| crystal | space group | theory | remark | top optical phonon [cm⁻¹] | experimental value |
|---|---|---|---|---|---|
| Sr3VN3 | Cmcm | r²SCAN | without LO-TO splitting | 753 | - |
| hexagonal Ca<sub>10</sub>V<sub>3</sub>O<sub>12</sub>(PO<sub>4</sub>)<sub>3</sub>F<sub>2</sub> | P-6, #174 | r²SCAN | without LO-TO splitting | 1115 | - |
| GeO2 | C2 | r²SCAN | without LO-TO splitting | 972 | GeO2 (rutile, P42/mnm): highest zone-centre phonon = 870 cm⁻¹ (B2g Raman) |
| monoclinic CaTeO<sub>3</sub> | P2<sub>1</sub>, #4 | r²SCAN | without LO-TO splitting | 803 | - |
| monoclinic BaMg<sub>2</sub>Ga<sub>2</sub>N<sub>4</sub> | Cm, #8 | r²SCAN | without LO-TO splitting | 686 | - |
| henmilite (Ca<sub>2</sub>Cu[B(OH)<sub>4</sub>]<sub>2</sub>(OH)<sub>4</sub>) | - | r²SCAN | has imaginary modes; without LO-TO splitting | 3798 | - |
| orthorhombic LiMnVO<sub>4</sub> | Cmcm, #63 | r²SCAN+U | without LO-TO splitting | 873 | - |
| trigonal Al<sub>2</sub>WO<sub>6</sub> | P-31m, #162 | r²SCAN | without LO-TO splitting | 879 | - |
| Cu2CdO4 | I41/a | r²SCAN | without LO-TO splitting | 697 | - |
| CaTiSiO5 | C2/c | r²SCAN | without LO-TO splitting | 989 | - |
| cubic Ba<sub>2</sub>HfZrS<sub>6</sub> | Fm-3m, #225 | r²SCAN+rVV10 | has imaginary modes; without LO-TO splitting | 471 | - |
| orthorhombic Sr<sub>2</sub>LaTaN<sub>4</sub> | Pmn2<sub>1</sub>, #31 | r²SCAN | without LO-TO splitting | 793 | - |